DFT results

* 1T-hafnium diselenide (P3̄m1, No. 164), 2D slab, 4 ML: PBE0@PBE calculated band gap 1.8 eV; vs expt.: bulk HfSe2 (CdI2 type, P-3m1): band gap = 1.13 eV (indirect, optical absorption)